DFT results

hexagonal FeInO3 [P63/mmc] (at 300 K) was studied in r2SCAN+U, where its a-axis lattice thermal conductivity equals 22 W/m-K, its lattice thermal conductivity along the b axis equals 22 W/m-K and its κL,c equals 19 W/m-K.
B2 RuGa [Pm-3m] was studied in r2SCAN, where its root-mean-square displacement of Ru along one axis at 0 K equals 0.036 Å and its root-mean-square displacement of Ga along one axis at 0 K equals 0.038 Å.
Within PBEsol+U, V4SrO9 [P4/n] is found to have a frequency ω of the strongest infrared-active mode of 544 cm-1, an integrated IR intensity (strongest peak) of 5057 km/mol, a total integrated IR intensity of 8954 km/mol and a maximum polar LO phonon wavenumber of 1061 cm-1.
Within r2SCAN, 2H-AlAuO2 (at 600 K) is found to have a κL along a in a single 100 nm grain of 14 W/m-K, an intragranular κ_lat along the b axis (grain size 100 nm) of 14 W/m-K and a lattice thermal conductivity along the c axis within a single 100 nm grain of 7.9 W/m-K.
Within r2SCAN, ZnMg2O3 [Cc] (remark: signs depend on the cell's orientation) is found to have an ionic part of the EO coefficient r33 of -0.95 pm/V, an ionic part of the EO coefficient r11 of 0.82 pm/V, an ionic part of the EO coefficient r62 of -0.77 pm/V, an ionic part of the EO coefficient r21 of -0.76 pm/V, an ionic part of the EO coefficient r13 of 0.60 pm/V and an ionic part of the EO coefficient r51 of 0.54 pm/V.
Within r2SCAN and HSE06, LaInIrO6 [P-31c] is found to have a static εr of 25.
Within r2SCAN, AgZn2AlS4 [I-42m] is found to have a pressure derivative of the highest mode frequency of 8.1 cm-1/GPa, a mode gamma of the highest-energy phonon of 1.37, a lowest Grüneisen parameter among modes from 50 cm-1 upward of -1.4 and a K0 of 76 GPa.
CoGd7I12 [P1] (at 300 K) was studied in r2SCAN+rVV10, where its lattice thermal conductivity equals 0.65 W/m-K, its κL (isotopically pure) equals 0.65 W/m-K, its phonon thermal conductivity κph in grains of size 100 nm equals 0.50 W/m-K, its thermal diffusivity α (lattice only) equals 0.59 mm²/s, its isochoric volumetric heat capacity equals 1.11 MJ/(m³ K) and its heat-capacity-weighted mean anharmonic linewidth relative to frequency (%) equals 2.1.
Within r2SCAN+SOC, holes in Sc2Sr2O5 [P4/mmm] is found to have a thermopower S with 1e+18 carriers/cm³ at 300 K of 582 uV/K, a thermopower S with 1e+19 carriers/cm³ at 300 K of 384 uV/K, a thermopower S with 1e+20 carriers/cm³ at 300 K of 188 uV/K and a thermopower S with 1e+21 carriers/cm³ at 300 K of 53 uV/K.
In2Ca3As4 [Pnnm] was studied in HSE06+SOC, where its intrinsic electrical conductivity in the a direction divided by the relaxation time at 600 K equals 0.00077 ×10¹⁸ per Ω m s, its intrinsic electrical conductivity in the a direction divided by the relaxation time at 900 K equals 0.018 ×10¹⁸ per Ω m s, its ratio of b-axis electrical conductivity to relaxation time at 600 K without doping equals 0.00045 ×10¹⁸ per Ω m s, its ratio of b-axis electrical conductivity to relaxation time at 900 K without doping equals 0.011 ×10¹⁸ per Ω m s, its undoped electrical conductivity over relaxation time along the c axis at 600 K equals 0.00066 ×10¹⁸ per Ω m s and its undoped electrical conductivity over relaxation time along the c axis at 900 K equals 0.021 ×10¹⁸ per Ω m s.
Within r2SCAN+SOC, conduction electrons in NiMg2H4 [C2/c] is found to have a thermopower S with 1e+18 carriers/cm³ at 600 K of -648 uV/K, a thermopower S with 1e+19 carriers/cm³ at 600 K of -450 uV/K, a thermopower S with 1e+20 carriers/cm³ at 600 K of -256 uV/K and a thermopower S with 1e+21 carriers/cm³ at 600 K of -104 uV/K.
Within r2SCAN+U and HSE06, VGdO3 [P-1] is found to have a static εr of 17.
Within r2SCAN+rVV10, Cr2S2IBr [Pmm2] (at 600 K) is found to have a κ-weighted median phonon group velocity for transport along the most conductive direction of 2.0 km/s and a median lifetime of phonons carrying heat along the best-conducting direction of 7.3 ps.
Within HSE06+SOC, SnCaBa [Pnma] is found to have an intrinsic electrical conductivity in the a direction divided by the relaxation time at 300 K of 2.7e-05 ×10¹⁸ per Ω m s, an intrinsic electrical conductivity in the a direction divided by the relaxation time at 600 K of 0.016 ×10¹⁸ per Ω m s, an intrinsic electrical conductivity in the a direction divided by the relaxation time at 900 K of 0.17 ×10¹⁸ per Ω m s, a ratio of b-axis electrical conductivity to relaxation time at 300 K without doping of 7e-05 ×10¹⁸ per Ω m s, a ratio of b-axis electrical conductivity to relaxation time at 600 K without doping of 0.048 ×10¹⁸ per Ω m s and a ratio of b-axis electrical conductivity to relaxation time at 900 K without doping of 0.51 ×10¹⁸ per Ω m s.
Within r2SCAN, SrTi(PO4)2 [C2/c] is found to have a mean on-site force constant Φii of Sr of 85 N/m, a mean on-site force constant Φii of Ti of 392 N/m, a mean on-site force constant Φii of P of 993 N/m and a mean on-site force constant Φii of O of 343 N/m.
Bi6TeO12 [R-3] was studied in r2SCAN+rVV10, where its mean vibrational wavenumber of the Bi sublattice equals 109 cm-1, its mean vibrational wavenumber of the Te sublattice equals 245 cm-1 and its mean vibrational wavenumber of the O sublattice equals 364 cm-1.
Holes in Cu2S [P43212] was studied in r2SCAN+SOC (remark: The undoped crystal's own electrons and holes change the coefficient by 10 μV/K or more up to 10¹⁹ per cm³ at 900 K, and the second set's often at heavier doping and lower temperature too. Those values, of which some even have their sign reversed, hang on the gap, and on giving electrons and holes the same relaxation time. r2SCAN usually makes a gap too narrow. HSE06 gives these bands a gap of 1.73 eV), where its peak relaxation-time-normalized power factor at 300 K equals 21 ×10¹⁰ W/(m K² s), its peak relaxation-time-normalized power factor at 600 K equals 44 ×10¹⁰ W/(m K² s) and its peak relaxation-time-normalized power factor at 900 K equals 57 ×10¹⁰ W/(m K² s).
Within r2SCAN+SOC, Cd2MgO3 [Cmc2_1] (remark: The undoped crystal's own electrons and holes change the coefficient by 10 μV/K or more up to 10¹⁸ per cm³ at 900 K, and the second set's often at heavier doping and lower temperature too. Those values hang on the gap, and on giving electrons and holes the same relaxation time. r2SCAN usually makes a gap too narrow. HSE06 gives these bands a gap of 2.27 eV) is found to have a thermoelectric power of the undoped crystal at 900 K of -634 uV/K.
Within r2SCAN and r2SCAN+rVV10, AlCuP2Se6 [R3] (remark: signs depend on the cell's orientation) is found to have a purely electronic Pockels coefficient r33 of 0.95 pm/V, a purely electronic Pockels coefficient r22 of 1.58 pm/V, a purely electronic Pockels coefficient r51 of -0.30 pm/V, a purely electronic Pockels coefficient r13 of -0.16 pm/V, a purely electronic Pockels coefficient r11 of -0.05 pm/V and a purely electronic Pockels coefficient r41 of 0.00 pm/V.
Conduction electrons in cubic struvite analogue CsMgAsO4·6H2O was studied in HSE06+SOC, where its thermopower S with 1e+18 carriers/cm³ at 900 K equals -548 uV/K, its thermopower S with 1e+19 carriers/cm³ at 900 K equals -351 uV/K and its thermopower S with 1e+20 carriers/cm³ at 900 K equals -167 uV/K.
Within r2SCAN, chalcopyrite CdSiAs2 is found to have an average linear thermal expansivity at T = 300 K of 5.9 ppm/°C, a mean coefficient of linear thermal expansion from 300 to 1000 K of 6.5 ppm/°C, a direction-averaged linear thermal expansivity at 300 K from a full quasi-harmonic calculation of 6.0 ppm/°C, a mode-averaged Grüneisen parameter ⟨γ⟩ at T = 300 K of 0.75, a (∂P/∂T)_V at 300 K of 1.2 MPa/K and a ΔVZP/V_static of 0.41 % of volume.
Within r2SCAN+rVV10, SnCdAg2Te4 [I-42m] is found to have a root-mean-square displacement of Ag along one axis at 298 K of 0.201 Å, a root-mean-square displacement of Cd along one axis at 298 K of 0.163 Å, a root-mean-square displacement of Sn along one axis at 298 K of 0.127 Å and a root-mean-square displacement of Te along one axis at 298 K of 0.147 Å.
In2Ag2GeS6 [Cc] was studied in r2SCAN, where its dominant Raman mode frequency equals 296 cm-1, its Raman peak area percent (strongest line) equals 11, its scattering efficiency of the most intense Raman band equals 730 ×10⁻⁹ per cm per sr, its Raman scattering efficiency dS/dΩ summed over all modes equals 6800 ×10⁻⁹ per cm per sr and its isotropic average of the electronic dielectric tensor equals 6.00.
AgRhMg4La2 [Amm2] was studied in r2SCAN, where its (1/ρ)(dρ/dT) at 300 K equals 0.35 % per K, its 77 K resistivity equals 9.5 μΩ cm, its lowest 8 nm nanowire resistivity among the three axes at 300 K equals 42 μΩ cm, its current-weighted electron mean free path at 300 K equals 5.1 nm, its Drude relaxation time at 300 K equals 11 fs and its electron thermal conductivity ke at 300 K (WF law) equals 15 W/m-K.